First-principles data

Crystal & System & Method & Remark & Ground-state spin multiplicity \\
\hline
gaseous MoMeCl2⁺ & cation of: dichloro(methyl)molybdenum & ωB97M-V//ωB97X-D3(BJ) & - & 3 \\
gaseous Al(allyl)2⁺ & cation of: bis(allyl)aluminium & ωB97M-V//ωB97X-D3(BJ) & - & 1 \\
gaseous GeCl2(OMe)⁺ & cation of: dichloro(methoxo)germanium & ωB97M-V//ωB97X-D3(BJ) & - & 1 \\
gaseous [Cu(NMe2)]2 & - & ωB97M-V//PBE0-D3(BJ) & - & 1 \\
gaseous RuF2Cl2⁻ & anion of: dichlorodifluororuthenium & ωB97M-V//ωB97X-D3(BJ) & - & 4 \\
gaseous Cu(allyl) & - & ωB97M-V//PBE0-D3(BJ) & - & 1 \\
gaseous InMe2(AsH3)⁻ & anion of: (arsine)dimethylindium & ωB97M-V//ωB97X-D3(BJ) & - & 1 \\
gaseous Sb(OMe)⁻ & anion of: methoxoantimony & ωB97M-V//ωB97X-D3(BJ) & - & 2 \\
gaseous P(SH)2⁻ & anion of: bis(sulfanyl)phosphorus & ωB97M-V//ωB97X-D3(BJ) & - & 1 \\
gaseous Zr(OtBu)3⁻ & anion of: tris(tert-butoxo)zirconium & ωB97M-V//ωB97X-D3(BJ) & - & 1 \\
gaseous IrBr⁻ & anion of: iridium monobromide & ωB97M-V//ωB97X-D3(BJ) & a ground state's spin is unsure & 4 \\
gaseous WHF3 & - & ωB97M-V//PBE0-D3(BJ) & - & 3 \\
gaseous HfCl(NMe2)2⁺ & cation of: chlorobis(dimethylamido)hafnium & ωB97M-V//ωB97X-D3(BJ) & - & 1 \\
gaseous NbCl⁺ & cation of: niobium monochloride & ωB97M-V//ωB97X-D3(BJ) & - & 4 \\
gaseous MoClBr2⁺ & cation of: dibromochloromolybdenum & ωB97M-V//ωB97X-D3(BJ) & - & 3 \\
gaseous NbF2⁺ & cation of: niobium difluoride & ωB97M-V//ωB97X-D3(BJ) & - & 3 \\